Computed values

[r²SCAN+U] MnSnGeO6 (space group P-31c): bulk elastic modulus = 229 GPa
[r²SCAN+U] NaNi2O4 (space group Pmmn): bulk elastic modulus = 93 GPa
[DFT (r2SCAN)] Li5B4 (space group P-3m1): bulk elastic modulus = 33 GPa
[DFT (r2SCAN)] La2Mg14Ga3 (space group R-3m): bulk elastic modulus = 46 GPa
[r²SCAN+rVV10] NaCaSnBrCl4 (space group P21/c): bulk elastic modulus = 16 GPa
[DFT (r2SCAN)] LiLuPt2Be8 (space group R3m): bulk elastic modulus = 141 GPa
[DFT (r2SCAN)] Zn2Ga3N4 (space group Pbam): bulk elastic modulus = 156 GPa
[DFT (r2SCAN)] NiAlO2 (space group C2/m): bulk elastic modulus = 181 GPa
[r²SCAN+rVV10] SrPb4Se5 (space group I4/mmm): bulk elastic modulus = 53 GPa
[DFT (r2SCAN)] TaNi2Zn (space group Fm-3m): bulk elastic modulus = 209 GPa
[DFT (r2SCAN)] SrPtO2 (space group Pmmm): bulk elastic modulus = 121 GPa
[DFT (r2SCAN)] TaPt2 (space group Immm): bulk elastic modulus = 276 GPa
[r²SCAN+U] Mn3NbO8 (space group P2): bulk elastic modulus = 199 GPa
[r²SCAN+rVV10] ZIS (space group R3m): bulk elastic modulus = 52 GPa
[r²SCAN+rVV10] In3AlTi2Se10 (space group Cm): bulk elastic modulus = 44 GPa
[r²SCAN+rVV10] NiPt3Ge4Te4 (space group R3): bulk elastic modulus = 119 GPa
[DFT (r2SCAN)] BaReOs3Si4 (space group Cm): bulk elastic modulus = 189 GPa
[r²SCAN+rVV10] TbSb (space group Fm-3m): bulk elastic modulus = 67 GPa
[DFT (PBEsol)] TaV7O (space group I-4m2): bulk elastic modulus = 218 GPa
[DFT (r2SCAN)] LaBO3 (space group Cmcm): bulk elastic modulus = 115 GPa
[DFT (r2SCAN)] Na2Li10Sn3Sb (space group P4/mmm): bulk elastic modulus = 29 GPa
[DFT (r2SCAN)] Ti2CoRu2IrAl2 (space group R3m): bulk elastic modulus = 230 GPa
[DFT (r2SCAN)] PbSi (space group F-43m): bulk elastic modulus = 48 GPa
[r²SCAN+rVV10] Mg2SnSe4 (space group Pnma): bulk elastic modulus = 48 GPa